Computed values

RPBE-D3//r²SCAN+rVV10 gives CF$_2$/Si(100)-(2×1)-F (one F bonded to each dimer atom) (coverage 0.85 per nm², intact) (remark: not checked against measurements; at best metastable, as a reacted form is lower in r2SCAN+rVV10) an adsorption energy E$_{ads}$ (negative = exothermic) of -0.15 eV.

CCSD(T)-corrected RPA+rSE//r²SCAN+rVV10 predicts that HCl adsorbed on silanol-terminated α-cristobalite SiO$_2$(101), 4.9 single (non-geminal) silanols per nm² (coverage 0.61 per nm², intact) (remark: not checked against measurements) has an adsorption energy E$_{ads}$ (negative = exothermic) of -0.33 eV.